- strontium magnesium tungstate in P1̄: DFT-PBEsol density 6.499 g/cc, mean NN distance 2.063 Å, lattice parameter a 5.547 Å, cell parameter along the b axis 5.547 Å, cell length c 5.587 Å, mean W-site bond distance (CN = 6) 1.919 Å